## Ga4Ru5W (space group P4/mmm)
r²SCAN results
PDOS(EF) of tungsten 5d orbitals per eV per atom of W: 1.29
PDOS(EF) of ruthenium 4d orbitals per eV per atom of Ru: 1.13
PDOS(EF) of gallium 4s orbitals per eV per atom of Ga: 0.011
PDOS(EF) of gallium 4p orbitals per eV per atom of Ga: 0.11

## TaNiAs2 (space group Pnma)
r²SCAN results
PDOS(EF) of tantalum 5d orbitals per eV per atom of Ta: 0.41
PDOS(EF) of nickel 3d orbitals per eV per atom of Ni: 0.42
PDOS(EF) of arsenic 4s orbitals per eV per atom of As: 0.027
PDOS(EF) of arsenic 4p orbitals per eV per atom of As: 0.17

## Zn5Cu4 (space group I4/mmm)
r²SCAN results
PDOS(EF) of copper 3d orbitals per eV per atom of Cu: 0.069
PDOS(EF) of zinc 3d orbitals per eV per atom of Zn: 0.006

## In3SnS6 (space group P21/m)
r2SCAN+rVV10 results
PDOS(EF) of indium 5s orbitals per eV per atom of In: 0.011
PDOS(EF) of indium 5p orbitals per eV per atom of In: 0.012
PDOS(EF) of tin 5s orbitals per eV per atom of Sn: 0.21
PDOS(EF) of tin 5p orbitals per eV per atom of Sn: 0.043
PDOS(EF) of sulfur 3p orbitals per eV per atom of S: 0.087

## PtRhSc2 (space group P4/mmm)
r²SCAN results
PDOS(EF) of scandium 3d orbitals per eV per atom of Sc: 0.36
PDOS(EF) of rhodium 4d orbitals per eV per atom of Rh: 0.40
PDOS(EF) of platinum 5d orbitals per eV per atom of Pt: 0.25

## AgPt2Mg5 (space group Pbam)
r²SCAN results
PDOS(EF) of platinum 5d orbitals per eV per atom of Pt: 0.16
PDOS(EF) of silver 4d orbitals per eV per atom of Ag: 0.031

## Au2Pd5Mo (space group I4/mmm)
r²SCAN results
PDOS(EF) of molybdenum 4d orbitals per eV per atom of Mo: 1.90
PDOS(EF) of palladium 4d orbitals per eV per atom of Pd: 0.36
PDOS(EF) of gold 5d orbitals per eV per atom of Au: 0.15

## GaYLa2C (space group P4/mmm)
r²SCAN results
PDOS(EF) of lanthanum 5d orbitals per eV per atom of La: 0.36
PDOS(EF) of lanthanum 4f orbitals per eV per atom of La: 0.055
PDOS(EF) of yttrium 4d orbitals per eV per atom of Y: 0.38
PDOS(EF) of gallium 4s orbitals per eV per atom of Ga: 0.007
PDOS(EF) of gallium 4p orbitals per eV per atom of Ga: 0.46
PDOS(EF) of carbon 2p orbitals per eV per atom of C: 0.33

## Ga4ZnPt3La2 (space group P-4m2)
r²SCAN results
PDOS(EF) of lanthanum 5d orbitals per eV per atom of La: 0.90
PDOS(EF) of lanthanum 4f orbitals per eV per atom of La: 0.092
PDOS(EF) of platinum 5d orbitals per eV per atom of Pt: 0.30
PDOS(EF) of zinc 3d orbitals per eV per atom of Zn: 0.016
PDOS(EF) of gallium 4s orbitals per eV per atom of Ga: 0.040
PDOS(EF) of gallium 4p orbitals per eV per atom of Ga: 0.60

## Zn5Ir2Ni (space group I4/mmm)
r²SCAN results
PDOS(EF) of nickel 3d orbitals per eV per atom of Ni: 0.36
PDOS(EF) of iridium 5d orbitals per eV per atom of Ir: 0.41
PDOS(EF) of zinc 3d orbitals per eV per atom of Zn: 0.012

## MnCo3Te4 (space group P-43m)
r²SCAN results
PDOS(EF) of cobalt 3d orbitals per eV per atom of Co: 0.29
PDOS(EF) of manganese 3d orbitals per eV per atom of Mn: 0.034
PDOS(EF) of tellurium 5s orbitals per eV per atom of Te: 0.002
PDOS(EF) of tellurium 5p orbitals per eV per atom of Te: 0.048

## Ga3Pt4YCa2 (space group P-4m2)
r²SCAN results
PDOS(EF) of calcium 3d orbitals per eV per atom of Ca: 0.35
PDOS(EF) of yttrium 4d orbitals per eV per atom of Y: 0.70
PDOS(EF) of platinum 5d orbitals per eV per atom of Pt: 0.25
PDOS(EF) of gallium 4s orbitals per eV per atom of Ga: 0.047
PDOS(EF) of gallium 4p orbitals per eV per atom of Ga: 0.48

## Ga5Zn3Ba2 (space group Ibam)
r²SCAN results
PDOS(EF) of barium 5d orbitals per eV per atom of Ba: 0.46
PDOS(EF) of zinc 3d orbitals per eV per atom of Zn: 0.013
PDOS(EF) of gallium 4s orbitals per eV per atom of Ga: 0.040
PDOS(EF) of gallium 4p orbitals per eV per atom of Ga: 0.40

## CeBC (space group P212121)
r²SCAN results
PDOS(EF) of cerium 5d orbitals per eV per atom of Ce: 0.39
PDOS(EF) of cerium 4f orbitals per eV per atom of Ce: 1.18
PDOS(EF) of boron 2p orbitals per eV per atom of B: 0.12
PDOS(EF) of carbon 2p orbitals per eV per atom of C: 0.095

## ScZrCu2 (space group P4/mmm)
r²SCAN results
PDOS(EF) of scandium 3d orbitals per eV per atom of Sc: 0.80
PDOS(EF) of zirconium 4d orbitals per eV per atom of Zr: 1.04
PDOS(EF) of copper 3d orbitals per eV per atom of Cu: 0.11

## Ti3AuN (space group Cmcm)
r²SCAN results
PDOS(EF) of titanium 3d orbitals per eV per atom of Ti: 0.98
PDOS(EF) of gold 5d orbitals per eV per atom of Au: 0.17
PDOS(EF) of nitrogen 2p orbitals per eV per atom of N: 0.041